| formula | symmetry | theory | elastic stiffness constant C13 [GPa] | elastic stiffness constant C33 [GPa] | elastic stiffness constant C44 [GPa] | Poisson's ratio from the Hill-averaged bulk and shear moduli | aggregate compressional wave velocity V_P [km s⁻¹] | polycrystalline transverse sound velocity [km s⁻¹] |
|---|---|---|---|---|---|---|---|---|
| ScV2 | P6/mmm | r2SCAN | 73.73 | 200.8 | 44.19 | 0.320 | 6.201 | 3.192 |
| Fr4ZnP2 | R-3m | r2SCAN | 6.79 | 30.59 | 4.62 | 0.305 | 2.057 | 1.089 |